Ru1 Ta3 (P4/mmm) | mBEEF | density of states within about 0.4 eV of the Fermi energy 0.545 states/eV per atom
Cr1 F8 Mn2 Sr1(100) surface (Cmmm), film thickness 10.5 Å | DFT (r2SCAN) (remark: not the ground state) | magnetic moment per atom 1.2 μ_B/atom